First-principles data

CuSnSiP3 in Cm by PET-OMat-S (machine-learned potential) -> formation energy per atom -0.1 eV/atom
Li2SnF6 in P-31m, no. 162 by BLYP -> formation energy per atom -2.8 eV/atom